Computed values

Compound & Symmetry & Case & Method & Remark & Result \\
\hline
monoclinic AlInCu2O4 & P2/m, monoclinic & -0.5% biaxial strain in the (100) plane & PBEsol+U & - & average electron effective mass 0.48 mₑ \\
monoclinic NiHfSi3 & P2/m, monoclinic & +1.6% biaxial strain in the (100) plane, other dimensions held & DFT-r2SCAN & - & average nearest-neighbor distance 2.337 Å; shortest Ni–neighbor distance in the first coordination shell 2.174 Å; distance from Ni to its farthest first-shell neighbor 2.248 Å \\
tetragonal Fe4UC4 & I4/m, tetragonal & - & DFT-HSE06 & doubtful & cell volume per atom 10.5 Å³ per atom \\
rhombohedral Ni3CoFe & R3m, rhombohedral & at 8 GPa & DFT-PBEsol & - & near-Fermi-level density of states (DOS, window half-width ≈ 0.2 eV) 1.028 states/eV per atom; spin polarization around the Fermi energy -60.44 %; largest single-site spin moment (m_max) 2.312 Bohr magnetons \\
FeCoPt4Ni4 & P4mm & - & PET-OMat-S (machine-learned potential) & - & softest optical mode frequency at q = 0 (negative if unstable) 44.83 1/cm \\
cubic ordered Nb3In0.5Ga0.5 & Pm-3, cubic & - & DFT-r2SCAN & - & lattice parameter a 5.233 Å; D_calc 8.600 g/cm^3; average nearest-neighbor distance 2.638 Å \\
TiSn2Pt2Se10 & P3m1 & - & r2SCAN0 & doubtful & theoretical E_gap 0.83 eV \\
Ca2HgO2I2 & C2/m & - & MACE-MPA-0+D3(BJ) (machine-learned potential) & - & VRH shear modulus G 16.59 GPa; Young's modulus E in the Hill approximation 44.06 GPa; Poisson's ratio (Voigt–Reuss–Hill average) 0.328; longitudinal wave speed cL in a polycrystal 3.354 km/s; polycrystalline shear wave velocity 1.696 km/s; Debye temperature (elastic) 198.2 K \\
orthorhombic Ru2LaGe & Cmcm, orthorhombic & - & DFT-PBEsol & - & cell volume per atom 19.3 Å³ per atom \\
monoclinic C20H14N2S6 & P2_1/c, monoclinic & at 3 GPa & r2SCAN+D3(BJ) & without LO-TO splitting & highest optical phonon frequency at Γ 3214 1/cm \\
tetragonal In2Al3CuSe8 & P-4, tetragonal & - & PET-OMat-S (machine-learned potential) & - & compression modulus 33 GPa \\
cubic MoMnBa2O6 & Fm-3m, cubic & - & DFT-PBEsol & doubtful & Poisson's ratio (Voigt–Reuss–Hill average) 0.291 \\
hexagonal Sn2Te & P6_3/mmc, hexagonal & - & DFT-PBEsol & - & C44 32.03 GPa; Poisson's ratio (Voigt–Reuss–Hill average) 0.382 \\
tetragonal Ga3AgBa & I4mm, tetragonal & - & TM & doubtful: the cell isn't fully relaxed & cell volume per atom 22.2 Å³ per atom \\
MoSe3 & Cmcm & - & optB86b-vdW+U & - & theoretical E_gap 0.00 eV \\
tetragonal Ga4InHgTe8 & P-42m, tetragonal & - & DFT-r2SCAN & - & near-Fermi-level density of states (DOS, window half-width ≈ 0.4 eV) 0.345 states/eV per atom \\